Computed values

1. tetragonal SrTiO3, Hg substituting for Ti (Hg_Ti), charge -2, atom: Sr with 12 O at 2.59 to 3.02 Å, 3.3 Å from the defect: r²SCAN Bader charge of Sr (ground state) 1.62 e, change in the Bader charge of Sr (from the perfect crystal) -0.01 e